compound & space group & method & remark & energy of mixing from PbS2 and PbSe2 in the Fd-3m structure [meV/atom] \\
\hline
ordered PbSe$_{1.25}$S$_{0.75}$ & Cm, monoclinic & DFT-LDA & doubtful: it includes the strain energy of another functional's geometry & 2.071 \\